DFT results

Q: What does r²SCAN give for VRuAs (F-43m)?
A: The unit-cell parameter a is 5.755 Å, the mass density is 7.908 g/cm3 and the average nearest-neighbor distance is 2.492 Å.

Task: estimate the r²SCAN result for Pt2AgAu5 (I4/mmm) (-1% uniaxial strain along [110]).
Answer: unit-cell parameter a 5.772 Å, c 8.090 Å, mass density 18.28 g/cm3, average nearest-neighbor distance 2.863 Å, shortest Ag nearest-neighbour distance 2.863 Å and maximum first-shell Ag–neighbour separation r_max 2.886 Å